{"formula": "GaBNAs", "sg": "Cmm2", "xc": "HISS+SOC", "theoretical lowest direct band-gap energy E_dir [eV]": 1.605}
{"formula": "SrAg2SiS3Se", "sg": "P1", "xc": "HSE12", "theoretical lowest direct band-gap energy E_dir [eV]": 2.275, "harmonic average of the effective mass of holes over crystal directions [m₀]": 0.386}
{"formula": "Hf3ZrNi4Ga2Sb2", "sg": "C2", "xc": "TASK", "theoretical lowest direct band-gap energy E_dir [eV]": 0.724}
{"formula": "SnHg3S4", "sg": "P-43m", "case": "+2% biaxial strain in the (001) plane", "xc": "evGW0@PBEsol", "theoretical lowest direct band-gap energy E_dir [eV]": 1.540}
{"formula": "WOF4", "sg": "C2/c", "xc": "r2SCAN+rVV10", "theoretical lowest direct band-gap energy E_dir [eV]": 4.928}
{"formula": "KSc2NbO6", "sg": "R3", "xc": "DD-PBE0", "theoretical lowest direct band-gap energy E_dir [eV]": 5.518, "median optical transition energy [eV]": 9.909}
{"formula": "SiGe3N4O2", "sg": "P1", "case": "+3% biaxial strain in the (001) plane", "xc": "evGW@r2SCAN", "theoretical lowest direct band-gap energy E_dir [eV]": 5.783}
{"formula": "yttrium sulfide (Y2S3)", "sg": "P-3m1", "xc": "GGA-PBEsol", "theoretical lowest direct band-gap energy E_dir [eV]": 1.923, "lab value": "Y2S3 (monoclinic, P21/m): band gap 2.58 eV"}